Calculated properties

At the PBEsol level, MoW (space group Pm-3m) (on the lattice of NbW) shows a DOS near EF (about ±0.2 eV) of 0.571 states/eV per atom. According to LDA, SSeV (space group P-6m2, #187) has a DOS near EF (about ±0.2 eV) of 0.786 states/eV per atom, a spin polarization near the Fermi level of -15.00 % and a largest atomic spin magnetic moment of 0.613 Bohr magnetons. At the WC level, BaFeO3 (space group Pm-3m, #221) (+1.5% shear strain between [001] and [110]) shows a DOS near EF (about ±0.2 eV) of 0.215 states/eV per atom, a spin polarization near the Fermi level of -14.81 %, a largest atomic spin magnetic moment of 2.918 Bohr magnetons, a total energy per atom referenced to zero strain of 1.046 meV per atom and a tangential stress of 1.865 GPa. At the WC level, Ag2AlLi (space group P4/mmm, #123) (+1.5% biaxial strain in the (001) plane) shows a DOS near EF (about ±0.2 eV) of 0.258 states/eV per atom and an average electron speed at the Fermi level of 11.94 10⁵ m/s.